DFT results

crystal; space group; case; method; remark; result
the reaction AlH(CH3)2* → AlH(CH3)* + CH3* on Al-terminated θ-CuAl2(001) precovered with 6.8 CH3 per nm²; -; 1.46 nm² cell; r2SCAN+rVV10//rev-vdW-DF2; "the same calculation in rev-vdW-DF2 missed its lab check on clean surfaces' barriers; the surface itself rearranges; the layer rearranges into a higher form than its reference, and a lower one may exist; the saddle has no imaginary mode on a rigid slab"; "E_TS − E_IS, with the adsorbed reactant as initial state 0.43 eV; reverse activation energy relative to the separately adsorbed products 0.19 eV"
alpha-aluminium oxide; R-3c; aluminum vacancy, charge +2, spin 3/2, about C1 symmetry, nucleus: O with 4 Al at 1.88 to 2.04 Å, 5.12 Å from the atom with the most spin; PBEsol on HSE06 geometries; "a lower, rearranged state exists; the state is in doubt; the sign means little, as η is near 1"; ¹⁷O quadrupole coupling constant -1.45 MHz
amorphous In-Ga-Zn-O (In:Ga:Zn = 4:2:3); -; "In atom (bonded to 5 O and 1 H; to 6 O without the defect; 1.92 Å from the defect) at an O vacancy holding one H (charge +1; as H on metal; the missing O was bonded to 2 In and 1 Ga; nearest metals Ga at 1.6 Å, In at 2.1 Å, In at 2.9 Å, In at 3.1 Å and Ga at 3.2 Å)"; r2SCAN; "not checked against measurements; a learned potential made the glass; without the cell's charged background, about 0.2 eV higher per unit of positive charge; with the core hole its sign may differ"; "In 1s binding energy shift in the initial-state approximation, relative to the In mean in the pristine film 0.49 eV; ΔE_B(In 1s, initial state) with respect to the same site in the defect-free cell 0.43 eV"
gas-phase reaction Mn(iPr-fmd)2 → Mn(iPr-fmd) + iPr-fmd; -; iPr-fmd: N,N'-diisopropylformamidinato; ωB97M-V//PBE0-D3(BJ); not checked against measurements; "bond dissociation energy at 298 K (as an enthalpy) 403.1 kJ/mol; Gibbs free energy of reaction at 298 K and 1 bar 342 kJ/mol; Gibbs free energy of reaction at 500 K and 1 bar 297 kJ/mol; Gibbs free energy of reaction at 700 K and 1 bar 252 kJ/mol"
N on O's site in amorphous InGaZnO4 of low density (4.75 g/cm³); -; at an O site originally bonded to Ga at 1.86 Å, Ga at 1.89 Å, In at 2.23 Å; HSE06 (relaxed in HSE06); "a learned potential made the glass; not checked against measurements, and a related check on crystals missed; one site in one model"; "ΔE_rxn of O vacancy filling (½N2 reference, charge 0 → -1, E_F = E_C, negative when favored) -0.42 eV; ΔE_rxn of O vacancy filling (½N2 reference, charge +2 → -1, E_F = E_C, negative when favored) -0.97 eV"
monoclinic hafnium dioxide; -; substitutional nitrogen on the oxygen site, on O bonded to 4 Hf at 2.20 Å on average, magnetization 1 μB per cell at charge 0 and 0 μB per cell at charge -1, not the lowest-energy form at charge 0; r2SCAN; "one charge is never the lowest (negative U); from an extrapolated curve; such barriers missed their lab check, and real ones can be far lower"; Marcus activation energy for electron capture by the defect in charge state 0 1.82 eV
Pbcn-phase Hf0.5Zr0.5O2 supercell with substitutional doping of 3.12 Al per 100 cations and 1.56 F per 100 anions; -; zero stress, one Zr16Hf15AlO63F special quasirandom structure (SQS); r2SCAN+rVV10; -; average volume per cation 36.35 Å³
diamond cubic Si; Fd-3m; Mn on Si's site, charge -2, spin 5/2, about Td symmetry, nucleus: Mn with 4 Si at 2.43 to 2.44 Å, part of the defect and with the most spin; r2SCAN on HSE06 geometries; -; spin density integrated over the atom's Voronoi cell 4.342 electrons
4H-carborundum; -; substitutional iron on the silicon site, 4H polytype, charge +1, spin 3/2, on the hexagonal site of Si, about C3v symmetry, nucleus: Si with 4 C at 1.87 to 1.89 Å, 3.13 Å from the atom with the most spin, mean of 3 alike; HSE06; the ground state is unsure; "spin density integrated over the atom's Voronoi cell 0.021 electrons; l = 0 projected spin population in the atom's PAW sphere 0.004 electrons; PAW-sphere p spin population of the atom 0.010 electrons"
amorphous In-Ga-Zn-O (In:Ga:Zn = 1:4:1); -; "Zn atom (bonded to 4 O; 2.50 Å from the defect) at an O vacancy holding one H (charge -1; as H on metal; the missing O was bonded to 1 In and 2 Ga; nearest metals Ga at 1.4 Å, In at 1.9 Å, Ga at 2.1 Å, In at 3.4 Å and Ga at 3.5 Å)"; r2SCAN; "not checked against measurements; a learned potential made the glass; metals trap two of the electrons, and in HSE06 such forms are almost never as stable as charge +1; without the cell's charged background, about 0.2 eV higher per unit of positive charge; with the core hole its sign may differ"; "Zn 1s binding energy shift in the initial-state approximation, relative to the Zn mean in the pristine film 0.35 eV; ΔE_B(Zn 1s, initial state) with respect to the same site in the defect-free cell -0.04 eV"
CH3C(O)CHC(O)O* → CH3C(O)CHCO* + O* on Cu(111); -; -; RPBE//rev-vdW-DF2; -; E_TS − E_IS, with the adsorbed reactant as initial state 0.87 eV
polar orthorhombic (Pca21) ZrO2 with Cd on 6.25% of the cation sites and compensating vacancies on 3.12% of the O sites; -; zero stress, single Zr30Cd2O62 SQS, lowest-energy unconstrained switching path found, 32 f.u. reversed; r2SCAN+rVV10; not checked against measurements; barrier height for polarization switching 27.6 meV per formula unit
the gas-phase ion-pair formation e⁻ + SiH3CH2SiH2Me → SiH3CH2SiH2⁺ (rearranged) + CH3⁻ + e⁻; -; parent molecule: 1,3-disilabutane; ωB97M-V//ωB97X-D3(BJ); not checked against measurements; minimum energy thermochemically required for the reaction at 0 K 10.32 eV
titanium disilicide; Fddd; substitutional sulfur on the silicon site, a < b < c; PBEsol + defect scattering theory; not checked against measurements; Tr(Δρ_0)/(3c) (c → 0) 4.79 μΩ cm per at.%
α-cristobalite SiO2(101) with 4.9 single Si-OH groups per nm²; -; "reaction O-Mg(C5H5)* + H2O → O-Mg(OH)* + CpH (co-reactant's ligand exchange; following O-H* + MgCp2 → O-Mg(C5H5)* + CpH; the grafted Mg is bonded to one O and one OH of the surface), 1.63 nm² supercell"; transition-state theory on HSE06-D3(BJ)//r2SCAN+rVV10; "r2SCAN+rVV10 missed its lab check on barriers; the products lie above the transition state"; "base-10 logarithm of the per-site rate (s⁻¹, per free site) of barrier crossing from the gas at 1 Torr and 200 °C 4.8; base-10 logarithm of the per-site rate (s⁻¹, per free site) of barrier crossing from the gas at 1 Torr and 300 °C 4.3; base-10 logarithm of the per-site rate (s⁻¹, per free site) of barrier crossing from the gas at 1 Torr and 400 °C 4.0; base-10 logarithm of the rate constant (s⁻¹) at 100 °C, with the adsorbed state as the initial state 4.8; base-10 logarithm of the rate constant (s⁻¹) at 200 °C, with the adsorbed state as the initial state 6.5; base-10 logarithm of the rate constant (s⁻¹) at 300 °C, with the adsorbed state as the initial state 7.6"
transition state of the gas-phase ligand exchange Ir(acac)(CO)2 + SiH2Cl2 → IrCl(CO)2 + SiH2ClOC(CH3)(CHC(CH3)(O)); -; "singlet path, step 2 of 2; acac: acetylacetonate"; ωB97X-D3(BJ); -; "distance between the Si and O atoms that become bonded in the reaction 1.79 angstrom; Si-O Mayer bond order (bond formed by the reaction) 0.69"
uncovered Si0.25Ge0.75(001) growth surface with 2×1 surface symmetry; -; reaction Si2H6(g) → Si2H5* + H* (dissociative adsorption) at the two atoms of one dimer (bare Si and bare Si), 2.51 nm² supercell; r2SCAN+rVV10; "this method missed its lab check on barriers; one random arrangement of the alloy"; "forward reaction barrier from the adsorbed state 0.13 eV; E_TS − E(separated reactants) -0.39 eV; ΔE‡_rev 2.08 eV; energetic span δE, max(E_j − E_i) with state j after state i 0.13 eV"
MoF5 + BH3 → MoHF4 + BH2F (gas-phase ligand exchange); -; -; PW6B95-D3(BJ)//ωB97X-D3(BJ); not checked against measurements; transition-state enthalpy at 298 K (relative to the separated reactants, doublet path, step 2 of 2) -60.4 kJ/mol
zinc-blende indium(III) phosphide; F-43m; magnesium in an interstitial position, 1E20 defects/cc, defect charge +2, free-carrier scattering off; r2SCAN + T-matrix and Boltzmann transport; "this method missed its lab check on dopants that give free carriers; the defect's scattering is probably a little low"; "k_L (T = 200 K) 43.5 W/m·K; k_L (T = 400 K) 23.7 W/m·K; k_L (T = 600 K) 16.0 W/m·K"
Si–N bond-breaking step in wet etching of silicon nitride by aqueous H3PO4 (Si(OH)-NH at one corner of a Si4(NH)6 cage cluster, H at the others); -; 3 additional explicit water molecules, 1 M etchant, associative mechanism; ωB97M-V/C-PCM//B3LYP-D4; "this method missed its lab check; ωB97M-V's Si-N barriers are far below those from measured etch rates"; "Δ‡G at 25 °C (greatest increase from the reactants or any preceding local minimum) 13.2 kJ/mol; log10 of the reaction rate per bond in 1/s from the Eyring equation at 25 °C with 1 M etchant 10.5"
zinc blende Al0.83Sc0.17N with In on 12.5% of the cation sites; -; stress-free, one quasi-random Al34Sc8In6N48 cell; r2SCAN+rVV10; not checked against measurements; relative energy with respect to the wurtzite phase 64.4 meV per formula unit
gas-phase ion-pair formation e⁻ + GaH(OiPr) → Ga(OiPr)⁺ + H⁻ + e⁻; -; -; ωB97M-V//ωB97X-D3(BJ); not checked against measurements; minimum energy thermochemically required for the reaction at 0 K 9.07 eV
In-Ga-O in the amorphous phase (In:Ga at. ratio 1:1); -; "O atom (bonded to 3 Ga; 2.66 Å from the defect) at an O vacancy holding one H (charge -1; as H on metal; the missing O was bonded to 2 In and 1 Ga; nearest metals In at 1.8 Å, In at 2.1 Å, Ga at 2.1 Å, In at 3.7 Å and Ga at 3.7 Å)"; r2SCAN; "such values missed their lab check; a learned potential made the glass; metals trap two of the electrons, and in HSE06 such forms are almost never as stable as charge +1"; "¹⁷O quadrupole coupling C_Q (eQV_zz/h) 6.12 MHz; quadrupolar asymmetry 0.49"
polar orthorhombic (Pca21) ZrO2 with Sr on 9.38% of the cation sites and compensating vacancies on 4.69% of the O sites; -; stress-free, one quasi-random Zr29Sr3O61 cell, single domain, axis 1 the long one and 3 along the polarization as counted from fluorite; HSE06; "not checked against measurements; the polar phase is strongly distorted"; "C11 281 GPa; C22 336 GPa; C33 348 GPa; C23 120 GPa; C13 100 GPa; C12 114 GPa"
gaseous MePO3H2; -; name: methylphosphonic acid; ωB97X-D3(BJ); -; "bond distance d(C–H) 1.090 angstrom; C-P internuclear distance 1.784 angstrom; shortest P–O bond length 1.468 angstrom; longest P–O bond distance 1.603 angstrom; bond distance d(O–H) 0.964 angstrom"
Ge(100)-(2×1):Cl with one Cl per dimer atom; -; etch step (*Ge)2(*GeCl)GeCl + HF(g) → (*Ge)2(*GeCl)GeF + HCl(g) (HF replacing Cl), cell area 1.28 nm²; HSE06-D3(BJ)//r2SCAN+rVV10 with a ωB97M-V cluster correction; not checked against measurements; "reactant adsorption energy (negative if bound) -0.26 eV; net energy change from isolated reactants to isolated products 0.40 eV; adsorbed product complex energy with respect to the isolated reactants 0.25 eV; desorption energy of the gas-phase product 0.15 eV"
fcc Cu(100) with a thin melt-quenched SiC overlayer; -; layer atom density 45 per nm², sample mean (N = 2), simulation cell area 102 Å²; r2SCAN + Boltzmann transport; "this method missed its lab check; a learned potential made the layer"; "diffuse scattering fraction 1 - p (0 for specular scattering) 0.971; thickness-normalised excess resistivity Δρ·d for one surface of a thick film 11.08 μΩ cm nm"
otherwise H-covered GaN(0001)-(2×2) N-adatom surface; -; reaction NH2* + H* → NH3(g) (recombinative desorption) at an adatom and the nearest rest atom (N-H and Ga-NH2), 1.05 nm² supercell; transition-state theory on HSE06-D3(BJ)//r2SCAN+rVV10; "r2SCAN+rVV10 missed its lab check on barriers; the products lie above the transition state"; "log10(k/s⁻¹) at 700 °C 2.9; log10(k/s⁻¹) at 900 °C 4.6; log10(k/s⁻¹) at 1100 °C 5.7"
Mo(CH3)Cl* → Mo(CH3)* + Cl* on Mo(110); -; -; rev-vdW-DF2; an earlier saddle may be higher; "Mo-Cl bond length in the transition state (breaking bond) 3.36 angstrom; magnitude of the TS imaginary frequency with the slab atoms held fixed 16 cm-1; net adsorbate charge at the transition state from Bader analysis -0.80 e; zero-point energy contribution to the forward activation barrier -0.02 eV"
(2×2)-O/Ru(0001) (0.25 ML, hcp hollow); -; "surface Ru atom (bonded to 9 Ru, and to Cl of the adsorbate; 1.2 Å below the adsorbate-free surface's top heavy atom; one of 3 alike) beside intact adsorbed Si2Cl6, adsorbate coverage of 0.99 per nm²"; PBEsol ΔSCF on r2SCAN+rVV10 geometries; "its lab check passed, but had no case like this; at best metastable, as a reacted form is lower"; "Ru 3d5/2 core-level binding energy relative to E_F (calibrated against one experimental peak) 279.74 eV; Ru 3d5/2 binding energy shift relative to the substrate peak -0.25 eV"
HfO2/SiO2 on (001) Si0.75Ge0.25 coherently strained to silicon; -; "Si atom (bonded to 4 O at 1.60 to 1.68 Å; 2.6 Å into the amorphous SiO2 from the SiO2/HfO2 interface nearest the channel's lower face) in a stack"; HSE06 ΔSCF; "atoms' shifts narrowly missed their lab check; one small model of the interface; the alloy is an ordered stand-in; the frozen core made Si's shifts 12% too large in test molecules; includes this model's interface dipole"; Si 2p chemical shift from the average binding energy in the bulk-like region of the Si0.75Ge0.25 4.65 eV
AlBrCl2 adsorbed on Al/Sc-terminated Al3Sc(111); -; -; rev-vdW-DF2; -; max. Al-Cl bond length (adsorbate) 2.24 angstrom